HfO2:Y (Pca2₁, Y on 12.5% of cation sites, 3.12% of O sites vacant for charge balance), dopants filling adjacent (010) cation planes in turn, σ = 0, Hf28Y4O62 supercell; r2SCAN+rVV10 (remark: not checked against measurements); calculated E_g (counting any defect levels) 4.24 eV